Computed values

bare Cu(111) versus methylated amorphous SiO2 (a model of SiOCH), with 2.8 Si-CH3 and 1.4 OH per nm², initial uptake of bis(ethylcyclopentadienyl)ruthenium after the inhibitor 1-octanethiol (100 Pa; a full layer wherever it stays), precursor at 10 Pa
functional: transition-state theory on optB88-vdW//r2SCAN+rVV10 (no better than guessing on published processes)
remark: r2SCAN+rVV10 missed its lab check on sticking probabilities; first steps on ideal surfaces, not a film's selectivity; one patch of a glass that a learned potential made; the limits are for a further step that takes 1 s or no time; the slab may have a lower form; this approach missed its lab check on selectivity; uptake on Cu(111) is rough; uptake on SiOCH may be too high
lower bound on log10 of the ratio of uptake rates, Cu(111) to SiOCH, at 150 °C: -92.7
lower bound on log10 of the ratio of uptake rates, Cu(111) to SiOCH, at 250 °C: -72.8
upper limit of the common logarithm of the uptake rate on Cu(111) divided by that on SiOCH, 150 °C: -83.3
upper limit of the common logarithm of the uptake rate on Cu(111) divided by that on SiOCH, 250 °C: -68.2